Compound & Theory & Remark & Result \\
\hline
gas-phase reaction NbO(NMe2)3 → Nb(O)H(NMe2)2 + MeN=CH2 & ωB97M(2)//PBE0-D3(BJ) & not checked against measurements & ΔH^‡(298 K), single step 191.4 kJ/mol \\
gas-phase reaction TeHF → Te + HF & ωB97M(2)//PBE0-D3(BJ) & not checked against measurements; the products need a change of spin & ΔH^‡(298 K), single step 189.4 kJ/mol \\
gas-phase reaction SiCl3OCH(CH2N(CH3)2)(CH3) → CH3N(CH3)CH2CHCH2 + SiCl3OH & r2SCAN+rVV10//PBE0-D3(BJ) & the same calculation in ωB97M-V missed its lab check on main-group barriers & ΔH‡_298 (single step) 208.0 kJ/mol \\
the gas-phase ligand exchange MoCl4 + SiH2Cl2 → MoHCl3 + SiHCl3 & PW6B95-D3(BJ)//ωB97X-D3(BJ) (ωB97X-V for some structures) & not checked against measurements & 298 K activation enthalpy for the triplet channel measured from the separated-reactant asymptote 74.6 kJ/mol \\